InAlP2 (P-4m2) with Se on 3.12% of the P sites (6.8×10²⁰ cm⁻³) (ordered alloy, periodic array of neutral dopants, at the undoped r2SCAN lattice, no spin-orbit coupling) was studied in LAK on r²SCAN geometries (remark: the same calculation in HSE06 missed its lab check), where its rigid-band optical mass m*_opt along c of the undoped crystal at matched electron density equals 0.363 m_0 and its in-plane (⊥ c) electron optical mass for the rigid-band host at equal carrier concentration equals 0.534 m_0.

Within LAK on r²SCAN geometries, Zn2SnO4 (P4122) with 6.25% of the Sn atoms replaced by Ta (7.7×10²⁰ cm⁻³) (periodic dopants in the neutral charge state, lattice vectors of the r2SCAN-relaxed undoped host, spin-orbit effects omitted) (remark: the same calculation in HSE06 missed its lab check) is found to have a rigid-band optical mass m*_opt along c of the undoped crystal at matched electron density of 0.403 m_0 and an in-plane (⊥ c) electron optical mass for the rigid-band host at equal carrier concentration of 0.398 m_0.